DFT results

## ordered Hf0.5Zr0.5O2 (Cmmm), point defect Pt_Zr
r2SCAN results
remark: this charge state isn't settled
net atomic charge of Pt from Bader analysis, defect charge state -2: 0.96 e